Calculated properties

With DFT-r2SCAN, we obtain for LiBa2CuAs2 [Pmma] a calculated density of 5.25 g/cc, an energy relative to the most stable decomposition products of 18 meV per atom and a cohesive energy of 3.57 eV/atom. Calculations on SrGe2Se3 [P-3m1] with r2SCAN+rVV10 yield a calculated density of 5.22 g/cc, an energy relative to the most stable decomposition products of 155 meV per atom and a cohesive energy of 3.85 eV/atom. Calculations on CaYPtSi3 [Imm2] with DFT-r2SCAN yield a calculated density of 5.75 g/cc, a cohesive energy of 5.20 eV/atom and a total DOS at the Fermi energy of 0.47 per eV per atom. With DFT-r2SCAN, we obtain for rhodium monohydride (RhH) [F-43m] a calculated density of 9.84 g/cc, a cohesive energy of 3.82 eV/atom and a total DOS at the Fermi energy of 0.565 per eV per atom. With DFT-r2SCAN, we obtain for YAu9 [P4/m] a calculated density of 16.76 g/cc, an energy relative to the most stable decomposition products of 26 meV per atom, a cohesive energy of 3.78 eV/atom and a total DOS at the Fermi energy of 0.30 per eV per atom. Calculations on ScZr [C2/m] with DFT-r2SCAN yield a calculated density of 4.74 g/cc, an energy relative to the most stable decomposition products of 9 meV per atom, a cohesive energy of 4.86 eV/atom and a total DOS at the Fermi energy of 1.20 per eV per atom. With r2SCAN+rVV10, we obtain for KTl4Se2I [I4/mcm] a calculated density of 7.48 g/cc, an energy relative to the most stable decomposition products of 19 meV per atom and a cohesive energy of 2.87 eV/atom. With DFT-PBEsol, we obtain for PrPt4B [P6/mmm] a calculated density of 15.86 g/cc and a total DOS at the Fermi energy of 0.32 per eV per atom. Calculations on magnesium molybdate (MgMoO4) [Cmcm] with r2SCAN+rVV10 yield a calculated density of 3.97 g/cc, an energy relative to the most stable decomposition products of 23 meV per atom and a cohesive energy of 5.71 eV/atom. With DFT-r2SCAN, we obtain for LaRhSbO [P4/nmm] a calculated density of 7.81 g/cc, an energy relative to the most stable decomposition products of -35 meV per atom, a cohesive energy of 5.74 eV/atom and a total DOS at the Fermi energy of 0.52 per eV per atom. Calculations on KSeCN [Pbcm] with r2SCAN+rVV10 yield a calculated density of 2.75 g/cc, an energy relative to the most stable decomposition products of 148 meV per atom and a cohesive energy of 4.45 eV/atom. Experiment gives KSeCN (P21/c) a density of 2.347 g/cm³. Calculations on Si2P4O3F2 [P2_1] with r2SCAN+rVV10 yield a calculated density of 2.25 g/cc and a cohesive energy of 5.09 eV/atom. With DFT-r2SCAN, we obtain for AlB [P6_3/mmc] a calculated density of 2.98 g/cc, an energy relative to the most stable decomposition products of 61 meV per atom, a cohesive energy of 4.88 eV/atom and a total DOS at the Fermi energy of 0.19 per eV per atom. Calculations on K2O2 [P-62m] with DFT-r2SCAN yield a calculated density of 2.56 g/cc, an energy relative to the most stable decomposition products of 26 meV per atom and a cohesive energy of 3.00 eV/atom. When K2O2 (Cmce) is measured, the density is 2.4 g/cm³. Calculations on sodium hexafluorochromate(III) (Na3CrF6) [Fm-3m] with r2SCAN+U yield a calculated density of 2.98 g/cc and an energy relative to the most stable decomposition products of 91 meV per atom. With DFT-r2SCAN, we obtain for AcAu [Cmcm] a calculated density of 11.49 g/cc, an energy relative to the most stable decomposition products of -92 meV per atom, a cohesive energy of 4.37 eV/atom and a total DOS at the Fermi energy of 0.61 per eV per atom. Calculations on CsGaI4 [I41/a] with r2SCAN+rVV10 yield a calculated density of 4.19 g/cc, an energy relative to the most stable decomposition products of 52 meV per atom and a cohesive energy of 2.60 eV/atom. With r2SCAN+rVV10, we obtain for K3Cu3Sb2 [I-43m] a calculated density of 4.04 g/cc, an energy relative to the most stable decomposition products of 231 meV per atom and a cohesive energy of 2.72 eV/atom. Calculations on AcNiSn2 [Cmcm] with DFT-r2SCAN yield a calculated density of 8.72 g/cc, a cohesive energy of 4.34 eV/atom and a total DOS at the Fermi energy of 0.452 per eV per atom. With DFT-r2SCAN, we obtain for KNi2As [P6_3/mmc] a calculated density of 4.71 g/cc, an energy relative to the most stable decomposition products of 110 meV per atom, a cohesive energy of 3.48 eV/atom and a total DOS at the Fermi energy of 0.69 per eV per atom. With DFT-r2SCAN, we obtain for neodymium tantalate (NdTaO4) [P2/c] a calculated density of 8.13 g/cc and an energy relative to the most stable decomposition products of -67 meV per atom. With r2SCAN+rVV10, we obtain for HfSeIBr [Pnma] a calculated density of 6.00 g/cc and a cohesive energy of 4.44 eV/atom. With DFT-r2SCAN, we obtain for WTeO5 [P2_1] a calculated density of 5.97 g/cc, an energy relative to the most stable decomposition products of 24 meV per atom and a cohesive energy of 5.24 eV/atom. With DFT-r2SCAN, we obtain for Zn2NBr [Pna2_1] a calculated density of 5.17 g/cc, an energy relative to the most stable decomposition products of -105 meV per atom and a cohesive energy of 2.78 eV/atom.